Simulation summary

RPA@r²SCAN predicts that ZnIn2 (Fm-3m) has a formation energy from the elements of 0.05 eV atom⁻¹.
DFT-r2SCAN predicts that Pd4RhSc5 (P4/mmm, no. 123) has a formation energy from the elements of -0.96 eV atom⁻¹.
DFT-PBEsol gives MoNb2TaAs4 (Pmm2, no. 25) a formation energy from the elements of -0.59 eV atom⁻¹.
r²SCAN+D3(BJ) predicts that C5F3BrOS (P21/c, no. 14) (remark: doubtful: it relaxed to a cell whose proportions differ from the given one's by over 8%) has a formation energy from the elements of -0.67 eV atom⁻¹.
DFT-r2SCAN predicts that Al2Ga3N3P2 (Cm, no. 8) has a formation energy from the elements of -0.67 eV atom⁻¹.
DFT-HSE06 gives Al2Sr6O (Fm-3m, no. 225) a formation energy from the elements of -0.60 eV atom⁻¹.
SevenNet-0 (machine-learned potential) gives AlBN2 (C2/m) (remark: doubtful: it includes the strain energy of another functional's geometry) a formation energy from the elements of -0.89 eV atom⁻¹.
DFT-PBEsol predicts that LaPt4ZnGa2 (R-3m) has a formation energy from the elements of -0.77 eV atom⁻¹.
PET-OMat-S (machine-learned potential) gives NiCuAl3 (Imm2) (remark: doubtful: it relaxed to a cell whose proportions differ from the given one's by over 8%) a formation energy from the elements of -0.29 eV atom⁻¹.
PET-OMat-S (machine-learned potential) gives C4N5S3 (P-1, no. 2) (remark: doubtful: it includes the strain energy of another functional's geometry) a formation energy from the elements of 0.31 eV atom⁻¹.
OFR2 predicts that InAgSe2 (Ama2, no. 40) (remark: doubtful: it includes the strain energy of another functional's geometry) has a formation energy from the elements of -0.42 eV atom⁻¹. In the lab, InAgSe2 (I-42d) shows a formation enthalpy of -241.8 kJ/mol.
DFT-r2SCAN predicts that Ti2HfSe6 (C2/m, no. 12) has a formation energy from the elements of -1.10 eV atom⁻¹.
DFT (LDA) predicts that ScIrBa2O6 (Fm-3m, no. 225) (remark: doubtful) has a formation energy from the elements of -2.83 eV atom⁻¹.
DFT-r2SCAN gives Ta3ZrMg5 (C2/c, no. 15) a formation energy from the elements of 0.14 eV atom⁻¹.
DFT-r2SCAN predicts that AuCuRb2C4 (P4/mmm, no. 123) has a formation energy from the elements of 0.12 eV atom⁻¹.
PET-OMat-S (machine-learned potential) gives MnBaSb2 (P4/nmm, no. 129) a formation energy from the elements of -0.46 eV atom⁻¹.
DFT-PBEsol predicts that BiCoSr2O6 (I4/m, no. 87) has a formation energy from the elements of -1.80 eV atom⁻¹.
DFT-r2SCAN predicts that Hg4Cd2Se3S3 (P1, no. 1) (remark: doubtful) has a formation energy from the elements of -0.39 eV atom⁻¹.
LAK gives FeRuNaP2 (C2, no. 5) (remark: doubtful: it includes the strain energy of another functional's geometry) a formation energy from the elements of -0.38 eV atom⁻¹.
PBEsol+SOC predicts that YB12 (Fm-3m, no. 225) has a formation energy from the elements of -0.26 eV atom⁻¹.
rev-vdW-DF2 gives PtZr2Se3Te2S (Cm) a formation energy from the elements of -0.91 eV atom⁻¹.
DFT-r2SCAN gives K2CdSn (Cmcm) a formation energy from the elements of -0.29 eV atom⁻¹.
DFT-r2SCAN gives ordered Ta0.5Nb0.5S4 (P422, no. 89) a formation energy from the elements of -0.65 eV atom⁻¹.
DFT-r2SCAN gives MoRbTeO6 (P-31c, no. 163) a formation energy from the elements of -1.73 eV atom⁻¹.